Calculated properties

## CaAu6Ge2 (space group P4/mmm, No. 123), neutral vacant Au site (VAu) (12-fold site), periodic cell with 36 atoms
PBEsol results
density of states within about 0.4 eV of the Fermi energy: 0.312 states/eV per atom